| compound | symmetry | system | functional | remark | result |
|---|---|---|---|---|---|
| low-density amorphous SiO2 | - | one H2 molecule, most stable site in a single supercell, center 3.11 Å from the nearest unperturbed host atom, shortest guest–host distance d(H–O) = 2.87 Å | r²SCAN on r²SCAN+rVV10 geometries | not checked against measurements; the glass is a bond-switching model | dissolution energy (referenced to the free gas, negative if favorable) -0.04 eV |
| gaseous SiF3(Me-amd) | - | name: (N,N'-dimethylacetamidinato)trifluorosilane | r²SCAN-D4//ωB97X-D3(BJ) | not checked against measurements; the ion is at best metastable; a dipole-bound anion wouldn't show in this basis | AEA 0.05 eV |
| O vacancy in the vicinity of the a-InGa3Zn2O8/a-HfO2 interface | - | 0.7 Å into the amorphous InGa3Zn2O8 from interface 1, total charge +1, reaction: H in the O vacancy → the vacancy + H on a nearby anion | r²SCAN + transition-state theory with a kT/h prefactor | one path at one site in one model; not checked against measurements | log10 of the ZPE-corrected forward rate constant in s⁻¹ at 125 °C 3.7; log10 of the ZPE-corrected forward rate constant in s⁻¹ at 400 °C 7.7; log10(k_reverse [s⁻¹]) at 125 °C, incl. ZPE 1.4; log10(k_reverse [s⁻¹]) at 400 °C, incl. ZPE 6.3 |
| gaseous SiH2I | - | name: iodosilyl radical | ωB97X-D3(BJ) | - | silicon–hydrogen distance (centre to ligand) 1.484 Å; Si–I separation 2.412 Å; H–Si–H interatomic angle 111 °; H–Si–I valence angle 109 ° |
| wurtzite AlN with Sc on 50% of the cation sites, with the dopants filling whole columns along c | - | stress-free, Al24Sc24N48 cell, lowest unconstrained path found for polarization reversal in 48 formula units | r²SCAN+rVV10 | - | cell volume per cation at the saddle point 23.35 Å³; c/a (TS) 1.306; calculated band gap Eg (at the transition state) 1.49 eV |
| surface decomposition of NH2* to NH* + H* on the Al termination of RuAl(100) | - | - | rev-vdW-DF2 | this method missed its lab check | activation barrier relative to the adsorbed reactant 1.50 eV |
| InGaZnO4 | P2/m | Al on Ga's site next to interstitial O, Ga and Zn ordered in rows, charge +1, spin 1/2, about Cs symmetry, nucleus: O with 1 O at 1.31 Å, 1 Al at 1.95 Å and 1 In at 2.36 Å, part of the defect and with the most spin | HSE06 | - | isotropic part of the ¹⁷O hyperfine tensor -41.7 MHz; anisotropic part b of the ¹⁷O hyperfine interaction (A∥ = a_iso + 2b) -84.2 MHz; net spin within the atom's Voronoi cell 0.478 electrons; local s-channel spin population (PAW-sphere projection) 0.008 electrons; net p-electron spin within the atom's projector augmented-wave sphere 0.396 electrons |
| amorphous Si3N4 with surface densities of 4.3 NH2 and 4.3 NH per nm² | - | reaction N-H* + Hf(MeCp)2Me2 → N-Hf(MeCp)2Me* + CH4 (Hf(MeCp)2Me2 = dimethylbis(methylcyclopentadienyl)hafnium), 2.33 nm² periodic slab, gas held at 10 Pa | transition-state theory on optB88-vdW//r²SCAN+rVV10 | not checked against measurements; its edge-sharing tetrahedra may be unusually reactive; one patch of a glass that a learned potential made; the slab has a lower form | EA (Arrhenius) for volatile product desorption at 250 °C 0.13 eV; common logarithm of k_des in s⁻¹ for the volatile product at 250 °C 12.2 |
| the reaction TiI2* + H* → TiI* + HI* on Al-terminated Al3Ti(110) | - | - | harmonic transition-state theory on rev-vdW-DF2 | this method missed its lab check on barriers; only an estimate, as no saddle converged | log10 k_fwd (s⁻¹ per site, unit coverages) at 200 °C -8.1; log10 k_fwd (s⁻¹ per site, unit coverages) at 300 °C -4.4; log10 k_fwd (s⁻¹ per site, unit coverages) at 400 °C -1.8; log₁₀(k_−1/s⁻¹), reverse step, per site with θ = 1 for each reacting adsorbate, T = 300 °C 12.1 |
| gaseous Ti(NMe2)(OH)3 | - | name: (dimethylamido)trihydroxotitanium | ωB97M-V//ωB97X-D3(BJ) | not checked against measurements | vertical ionisation energy (VIE) 8.38 eV; AIE 7.49 eV; AEA 0.52 eV; vertical detachment energy of the anion 1.25 eV |
| ZrAl | Cmcm | antisite zirconium on the aluminum sublattice (Zr_Al) | PBEsol + dilute-defect thermodynamics | not checked against measurements | apparent defect formation energy at 300 °C, stoichiometric composition 1.16 eV; E_f^eff (300 °C, 0.2 at.% excess Al) 2.31 eV; E_f^eff (300 °C, 0.2 at.% excess Zr) 0.00 eV |
| the reaction Ta(N(CH3)2)4* → Ta(N(CH3)2)3* + N(CH3)2* on Al-terminated Al3Ta(110) | - | - | harmonic transition-state theory on rev-vdW-DF2 | this method missed its lab check on barriers; the barrier may be too low, as DFT didn't follow the whole path | lg(k_fwd/s⁻¹) at 200 °C 7.6; lg(k_fwd/s⁻¹) at 300 °C 8.6; lg(k_fwd/s⁻¹) at 400 °C 9.3; log₁₀(k_−1/s⁻¹), reverse step, per site with θ = 1 for each reacting adsorbate, T = 300 °C -2.0 |
| InN | P63mc | (0001) I1 intrinsic stacking fault, normal strain of −3% across the plane (negative = compressive), σ⊥ held at the resulting value and its work included | LDA on r²SCAN geometries | not checked against measurements | planar fault energy 48.3 mJ/m² |
| Cu | Fm-3m | substitutional-interstitial Ti-N pair (Ti on the Cu site), 4.09 Å pair in a 108-site cell, 1 host atom common to both first shells, N–Cu coordination number 6 | r2SCAN | not checked against measurements; may not be converged with the k-mesh | binding energy Eb (positive values indicate an attractive interaction) 0.017 eV |
| LiNbO3-type LiTaO3 | - | tungsten incorporated on the lithium sublattice (W_Li) | HSE06 | - | d_min(W–O), q = +2 2.09 Å; off-center displacement of W (charge state +2) 0.23 Å; d_min(W–O), q = +1 2.11 Å; off-center displacement of W (charge state +1) 0.42 Å; d_min(W–O), q = -1 2.15 Å; off-center displacement of W (charge state -1) 0.47 Å |
| Te-doped t-ZrO2 (P42/nmc, 6.25% Te on cation sites) | - | unstressed, disorder represented by a single Zr30Te2O64 quasirandom cell | HSE06 | not checked against measurements; the tetragonal cell is distorted, and is tetragonal only on average | smallest of the three pseudocubic lattice parameters 5.107 Å; pseudocubic lattice parameter bpc, with apc ≤ bpc ≤ cpc 5.119 Å; longest pseudocubic lattice parameter 5.256 Å |